Relaxed structures from a DFT study of the ligand transfer F* + GeCl4 → Cl* + GeFCl3, which hands Cl to a top Ga atom (originally bonded to 3 F and 2 O) on fluorinated β-Ga2O3(010), with 11.6 F per nm²

They can include metastable forms and reference structures, such as a clean host or a free molecule. Learned potentials proposed many of the starting structures, and made any amorphous part.

A slab (Cl4F32Ga48GeO56), relaxed in r2SCAN+rVV10 with the first 48 atoms held:
141
Lattice="11.595 0 0 -2.9132 11.8541 0 0 0 30" pbc="T T F"
F 0.421 1.846 6.002
F 6.207 1.847 6.006
F 2.45 10.017 6.001
F 8.243 10.016 6
F 1.438 5.93 6.186
F 7.235 5.929 6.186
F 4.337 5.929 6.371
F 10.134 5.93 6.371
Ga 0.072 5.023 7.224
Ga 5.868 5.022 7.224
Ga 2.802 6.839 7.224
Ga 8.6 6.838 7.224
F 1.545 0.019 7.572
F 7.342 0.02 7.572
Ga 1.18 1.976 7.566
Ga 6.975 1.976 7.567
O 1.456 3.825 7.609
F 4.438 3.794 7.647
O 7.253 3.825 7.608
F 10.237 3.793 7.646
O 1.418 8.035 7.608
O 7.216 8.034 7.609
F -1.565 8.067 7.646
F 4.232 8.066 7.645
Ga 1.692 9.885 7.566
Ga 7.489 9.884 7.566
F 1.327 11.842 7.574
F 7.126 11.844 7.573
O 0.003 5.939 8.832
O 2.871 5.923 8.832
O 5.801 5.938 8.832
O 8.669 5.922 8.832
O 2.711 2.022 8.922
O 8.508 2.022 8.923
Ga 2.882 4.02 8.894
Ga 8.68 4.019 8.893
Ga -0.009 7.841 8.893
Ga 5.79 7.84 8.894
O 0.161 9.838 8.921
O 5.959 9.839 8.92
Ga 4.268 1.071 9.055
Ga 10.066 1.071 9.054
O 0.104 1.823 9.086
O 5.9 1.823 9.087
O 2.77 10.037 9.085
O 8.567 10.038 9.085
Ga -1.396 10.79 9.053
Ga 4.402 10.79 9.053
Ga 5.762 4.843 10.315
Ga -0.034 4.851 10.322
Ga 2.912 7.015 10.321
Ga 8.705 7.015 10.319
O 4.155 3.968 10.374
O 9.957 3.968 10.37
O -1.283 7.892 10.375
O 4.515 7.9 10.374
O 1.537 3.848 10.467
O 7.336 3.843 10.468
O 1.338 8.014 10.47
O 7.135 8.019 10.469
O 4.264 0.063 10.594
O 10.065 0.069 10.601
Ga 1.337 1.855 10.56
Ga 7.142 1.85 10.562
Ga 1.533 10.007 10.563
Ga 7.329 10.012 10.563
O -1.389 11.799 10.584
O 4.409 11.793 10.591
O 5.859 5.877 11.846
Ga 2.973 4.078 11.886
Ga 8.785 4.07 11.881
O 0.061 5.868 11.865
O 2.808 5.994 11.861
O 8.607 5.987 11.856
Ga -0.104 7.782 11.889
Ga 5.693 7.792 11.89
O 2.791 2.082 11.986
O 8.59 2.078 11.991
O 0.088 9.774 11.987
O 5.885 9.782 11.996
Ga 4.363 1.078 12.145
O 5.976 1.941 12.079
O 0.166 1.965 12.075
O 2.7 9.91 12.084
O 8.499 9.909 12.082
Ga -1.483 10.778 12.123
Ga 4.309 10.78 12.14
Ga 10.161 1.07 12.169
O 4.216 4.113 13.356
O 9.993 4.132 13.382
Ga 0.043 4.851 13.4
Ga 5.84 4.865 13.371
Ga 2.818 6.998 13.397
Ga 8.624 7.003 13.384
O -1.337 7.742 13.367
O 4.458 7.732 13.372
Ga 1.444 1.911 13.548
O 1.616 3.925 13.514
O 7.393 3.916 13.492
O 7.064 7.936 13.517
O 1.268 7.955 13.534
O 1.477 0.005 13.609
Ga 7.249 1.895 13.564
Ga 1.432 9.956 13.57
Ga 7.242 9.969 13.573
O 4.354 11.848 13.649
O 4.324 0.007 13.656
O 10.136 0.021 13.689
F 5.68 2.125 14.764
O 8.674 2.131 14.849
F -0.06 2.15 14.782
F 3.004 9.735 14.787
F 8.795 9.671 14.786
O 2.843 2.136 14.854
Ga 3.142 3.974 14.874
Ga 8.833 3.985 14.854
F 0.116 5.945 14.873
F 2.796 5.922 14.889
F 5.914 5.919 14.872
F 8.617 5.929 14.894
Ga -0.257 7.902 14.883
Ga 5.553 7.874 14.876
O 0.012 9.747 14.861
O 5.837 9.712 14.851
Ga -1.397 10.931 15.216
Ga 4.494 10.915 15.247
Ga 4.186 0.939 15.259
Ga 10.104 0.971 15.336
F -2.866 11.8 16.075
F 2.782 0.025 16.275
F 10.064 4.123 16.273
F 5.845 11.811 16.267
F 3.96 4.086 16.419
F -1.002 7.725 16.454
F 4.823 7.732 16.457
Cl 5.783 0.021 16.691
Cl 7.438 3.997 17.017
F 10.241 1.892 17.146
Ge 9.317 3.248 17.913
Cl -1.081 4.55 19.042
Cl 8.414 1.947 19.354

A slab (Cl4F32Ga48GeO56), relaxed in r2SCAN+rVV10 with the first 48 atoms held:
141
Lattice="11.595 0 0 -2.9132 11.8541 0 0 0 30" pbc="T T F"
F 0.421 1.846 6.002
F 6.207 1.847 6.006
F 2.45 10.017 6.001
F 8.243 10.016 6
F 1.438 5.93 6.186
F 7.235 5.929 6.186
F 4.337 5.929 6.371
F 10.134 5.93 6.371
Ga 0.072 5.023 7.224
Ga 5.868 5.022 7.224
Ga 2.802 6.839 7.224
Ga 8.6 6.838 7.224
F 1.545 0.019 7.572
F 7.342 0.02 7.572
Ga 1.18 1.976 7.566
Ga 6.975 1.976 7.567
O 1.456 3.825 7.609
F 4.438 3.794 7.647
O 7.253 3.825 7.608
F 10.237 3.793 7.646
O 1.418 8.035 7.608
O 7.216 8.034 7.609
F -1.565 8.067 7.646
F 4.232 8.066 7.645
Ga 1.692 9.885 7.566
Ga 7.489 9.884 7.566
F 1.327 11.842 7.574
F 7.126 11.844 7.573
O 0.003 5.939 8.832
O 2.871 5.923 8.832
O 5.801 5.938 8.832
O 8.669 5.922 8.832
O 2.711 2.022 8.922
O 8.508 2.022 8.923
Ga 2.882 4.02 8.894
Ga 8.68 4.019 8.893
Ga -0.009 7.841 8.893
Ga 5.79 7.84 8.894
O 0.161 9.838 8.921
O 5.959 9.839 8.92
Ga 4.268 1.071 9.055
Ga 10.066 1.071 9.054
O 0.104 1.823 9.086
O 5.9 1.823 9.087
O 2.77 10.037 9.085
O 8.567 10.038 9.085
Ga -1.396 10.79 9.053
Ga 4.402 10.79 9.053
Ga 5.763 4.849 10.322
Ga -0.033 4.851 10.323
Ga 2.906 7.012 10.321
Ga 8.707 7.005 10.33
O 4.158 3.969 10.379
O 9.954 3.974 10.376
O -1.283 7.886 10.377
O 4.514 7.889 10.374
O 1.54 3.85 10.472
O 7.336 3.85 10.472
O 1.334 8.011 10.467
O 7.132 8.008 10.47
O 4.264 0.061 10.588
O 10.061 0.06 10.588
Ga 1.343 1.86 10.559
Ga 7.138 1.858 10.562
Ga 1.53 10.001 10.56
Ga 7.329 10.002 10.559
O -1.394 11.801 10.586
O 4.406 11.799 10.588
Ga 2.99 4.078 11.9
Ga 8.782 4.082 11.893
O 0.068 5.867 11.867
O 5.858 5.866 11.867
O 2.815 5.988 11.862
O 8.606 5.994 11.88
Ga -0.113 7.782 11.902
Ga 5.688 7.78 11.889
O 2.789 2.087 11.98
O 8.585 2.086 11.983
O 0.081 9.781 11.978
O 5.881 9.773 11.982
Ga 4.359 1.081 12.131
Ga 10.158 1.086 12.126
O 0.168 1.966 12.076
O 5.963 1.964 12.08
O 2.703 9.895 12.076
O 8.499 9.895 12.075
Ga -1.492 10.776 12.126
Ga 4.307 10.774 12.127
O 4.214 4.114 13.398
O 10.019 4.105 13.371
Ga 0.054 4.863 13.402
Ga 5.851 4.858 13.401
Ga 2.815 7.015 13.385
Ga 8.634 7.008 13.423
O -1.328 7.743 13.384
O 4.455 7.749 13.369
O 1.609 3.908 13.547
O 7.405 3.902 13.534
O 7.064 7.948 13.54
O 1.255 7.954 13.502
O 1.451 0.01 13.617
O 7.254 0.011 13.618
Ga 1.444 1.91 13.55
Ga 7.243 1.911 13.557
Ga 1.417 9.942 13.554
Ga 7.22 9.948 13.552
O 1.416 11.842 13.619
O 7.204 11.85 13.616
F -0.115 2.134 14.808
O 2.881 2.095 14.816
F 5.69 2.127 14.818
O 8.667 2.104 14.848
F 2.984 9.716 14.804
F 8.759 9.738 14.797
O -0.01 9.758 14.843
O 5.793 9.755 14.841
Ga 3.121 3.951 14.911
Ga 8.938 3.952 14.884
F 0.054 5.927 14.896
F 2.776 5.928 14.855
F 5.881 5.937 14.884
F 8.56 5.893 14.881
Ga -0.235 7.901 14.928
Ga 5.542 7.904 14.879
Ga 4.254 0.899 15.227
Ga 10.051 0.905 15.224
Ga -1.396 10.942 15.221
Ga 4.407 10.947 15.221
F 11.583 0.003 16.088
F 2.871 11.842 16.09
F 2.882 0.008 16.271
F 8.684 0 16.269
F -1.343 7.8 16.31
F 1.313 7.78 16.366
F 9.668 4.078 16.471
F 4.837 7.759 16.472
Cl 3.8 4.11 16.935
Ge 0.997 7.613 18.106
Cl -0.053 5.836 18.37
Cl 0.018 9.383 18.673
Cl 2.917 7.538 18.929

A slab (ClF31Ga48O56), relaxed in r2SCAN+rVV10 with the first 48 atoms held:
136
Lattice="11.595 0 0 -2.9132 11.8541 0 0 0 30" pbc="T T F"
F 0.421 1.846 6.002
F 6.207 1.847 6.006
F 2.45 10.017 6.001
F 8.243 10.016 6
F 1.438 5.93 6.186
F 7.235 5.929 6.186
F 4.337 5.929 6.371
F 10.134 5.93 6.371
Ga 0.072 5.023 7.224
Ga 5.868 5.022 7.224
Ga 2.802 6.839 7.224
Ga 8.6 6.838 7.224
F 1.545 0.019 7.572
F 7.342 0.02 7.572
Ga 1.18 1.976 7.566
Ga 6.975 1.976 7.567
O 1.456 3.825 7.609
F 4.438 3.794 7.647
O 7.253 3.825 7.608
F 10.237 3.793 7.646
O 1.418 8.035 7.608
O 7.216 8.034 7.609
F -1.565 8.067 7.646
F 4.232 8.066 7.645
Ga 1.692 9.885 7.566
Ga 7.489 9.884 7.566
F 1.327 11.842 7.574
F 7.126 11.844 7.573
O 0.003 5.939 8.832
O 2.871 5.923 8.832
O 5.801 5.938 8.832
O 8.669 5.922 8.832
O 2.711 2.022 8.922
O 8.508 2.022 8.923
Ga 2.882 4.02 8.894
Ga 8.68 4.019 8.893
Ga -0.009 7.841 8.893
Ga 5.79 7.84 8.894
O 0.161 9.838 8.921
O 5.959 9.839 8.92
Ga 4.268 1.071 9.055
Ga 10.066 1.071 9.054
O 0.104 1.823 9.086
O 5.9 1.823 9.087
O 2.77 10.037 9.085
O 8.567 10.038 9.085
Ga -1.396 10.79 9.053
Ga 4.402 10.79 9.053
Ga 5.764 4.848 10.322
Ga -0.035 4.851 10.323
Ga 2.907 7.013 10.322
Ga 8.707 7.009 10.323
O 4.157 3.971 10.375
O 9.956 3.968 10.373
O -1.285 7.893 10.373
O 4.514 7.891 10.374
O 7.334 3.844 10.472
O 1.539 3.851 10.469
O 1.337 8.017 10.471
O 7.133 8.011 10.469
O 4.262 0.066 10.595
O 10.063 0.058 10.585
Ga 1.343 1.859 10.558
Ga 7.139 1.852 10.563
Ga 1.533 10.009 10.563
Ga 7.329 10.001 10.559
O -1.392 11.802 10.585
O 4.409 11.793 10.594
Ga 2.983 4.081 11.891
Ga 8.784 4.069 11.891
O 0.063 5.878 11.861
O 5.863 5.866 11.865
O 2.809 5.995 11.866
O 8.608 5.983 11.861
Ga -0.112 7.791 11.891
Ga 5.688 7.78 11.891
O 2.79 2.086 11.988
O 8.588 2.08 11.985
O 0.084 9.781 11.985
O 5.882 9.774 11.988
Ga 4.362 1.08 12.146
Ga 10.16 1.079 12.125
O 5.975 1.943 12.084
O 0.166 1.968 12.072
O 2.698 9.917 12.084
O 8.506 9.892 12.072
Ga -1.488 10.781 12.125
Ga 4.311 10.78 12.146
O 4.222 4.113 13.366
O 10.021 4.114 13.367
Ga 0.054 4.873 13.397
Ga 5.858 4.852 13.397
Ga 2.814 7.008 13.399
Ga 8.618 6.987 13.398
O -1.349 7.747 13.367
O 4.451 7.748 13.367
Ga 1.436 1.921 13.549
O 1.613 3.925 13.519
O 7.414 3.903 13.534
O 7.06 7.936 13.521
O 1.259 7.958 13.535
O 1.454 0.015 13.613
Ga 7.243 1.901 13.571
Ga 7.237 9.94 13.55
Ga 1.43 9.96 13.571
O 7.219 11.846 13.614
O 4.316 0.012 13.658
O 4.357 11.849 13.657
F 5.672 2.122 14.779
O 8.672 2.099 14.849
F -0.107 2.158 14.801
F 3.001 9.74 14.779
F 8.779 9.704 14.802
O 0.001 9.761 14.849
O 2.831 2.137 14.856
Ga 8.944 3.948 14.884
Ga 3.137 3.979 14.88
F 2.783 5.925 14.883
F 5.889 5.935 14.882
F 8.582 5.909 14.88
F 0.091 5.951 14.88
Ga -0.271 7.913 14.885
Ga 5.538 7.882 14.88
O 5.842 9.725 14.855
Ga 10.081 0.92 15.219
Ga -1.408 10.942 15.22
Ga 4.178 0.942 15.261
Ga 4.495 10.919 15.26
F 11.591 0.004 16.067
F 2.764 0.029 16.281
F 5.909 11.832 16.281
F 3.925 4.084 16.434
F 9.706 4.085 16.447
F -1.033 7.774 16.447
F 4.75 7.777 16.434
Cl 5.792 0.004 16.692
